K₂Sc₂Sb₂O [I4/mmm] | r2SCAN+rVV10 | V_zz at the K nucleus 0.59 ×10²¹ V/m² | EFG asymmetry parameter η at the K site 0.00 | magnitude of the K quadrupole coupling constant 0.861 MHz | highest ν_NQR(K) 0.430 MHz | V_zz at the Sc nucleus -1.98 ×10²¹ V/m² | EFG asymmetry parameter η at the Sc site 0.91